{"compound": "α-cristobalite SiO₂(101) with 4.9 Q³ silanols/nm²", "system": "surface O atom (bonded to Si; accepting an H bond from F; 0.1 Å above the adsorbate-free surface's top heavy atom) beside reacted atomic F (turned into HF (with H from the slab, with no bond to the surface)), θ = 0.61 nm⁻²", "method": "r2SCAN+rVV10", "remark": "other products may be lower", "length of the O–Si bond [angstrom]": 1.67, "H···acceptor distance of the hydrogen bond accepted from F [angstrom]": 1.53}